Simulation summary

monoclinic Y$_{4}$PSe$_{2}$Te [P2/m, No. 10] by r²SCAN → reflectance R at λ = 589 nm 30.38 %, real refractive index (589 nm) 1.402, extinction coefficient k at 589 nm 1.512, real refractive index (193 nm) 2.042, extinction coefficient k at 193 nm 1.915
Sr3CaSe4 [Pm-3m], +1.12% shear strain between [110] and [001] by GGA-PBEsol → minimum optical phonon frequency ω$_{min}$ at the Γ point (imaginary modes negative) 65.07 cm-1, average electronic part of the relative permittivity 5.529, static refractive index n(0) averaged over directions 2.351
tetragonal NaBeBi [P4/nmm, No. 129] by GGA-PBEsol → hole effective mass (harmonic mean over directions) 0.096 m_0
orthorhombic La$_{4}$Au$_{3}$Zn [Pmm2, No. 25] by GGA-PBEsol → Debye temperature derived from elastic moduli 132.9 K
HfCuSn [P63/mmc] by PET-OMat-S (machine-learned potential) → average volume per atom 18.5 Å³/atom
tetragonal MgHf$_{4}$N$_{5}$ [I4/m, No. 87], +0.75% uniaxial strain along [001] by MACE-MPA-0 (machine-learned potential) → elastic strain energy 0.713 meV per atom, uniaxial tensile stress (negative in compression) 2.647 GPa
PtCu3 [Pm-3m], +2% biaxial strain in the (110) plane by r²SCAN → average volume per atom 12.8 Å³/atom
cubic TiB$_{12}$ [Fm$\bar{3}$m, No. 225], on the lattice of HfB12 by PET-OMat-S (machine-learned potential) → longitudinal sound speed in the polycrystalline material 12.33 km/s, transverse acoustic velocity v$_{T}$ in polycrystalline form 7.857 km/s, Debye temperature derived from elastic moduli 1301 K